Simulation summary

| Crystal | System | Theory | Remark | Binding energy of the W 4f7/2 photoemission line (zero at the Fermi level, calibrated using one measured line) [eV] | W 4f7/2 core-level shift with respect to the substrate line [eV] |
|---|---|---|---|---|---|
| adsorbate-free W(110) | surface W atom (bonded to 10 W, and to C of the adsorbate; level with the adsorbate-free surface's top heavy atom) beside intact adsorbed HCOOH, θ = 0.88 nm⁻² | RPBE ΔSCF on r2SCAN+rVV10 geometries | its lab check passed, but had no case like this | 31.09 | -0.30 |